Q: What does GW (G0W0 from PBEsol) give for trigonal ordered ZnS0.5Se0.5 (P3m1, trigonal)?
A: The theoretical smallest direct gap is 2.508 eV.

Task: estimate the HSE06@PBE result for zinc-blende ZnS (+1.5% [111] uniaxial strain).
Answer: theoretical smallest direct gap 3.314 eV
Measurements on unstrained ZnS (β, F-43m) find a band gap of 3.6 eV (0 K).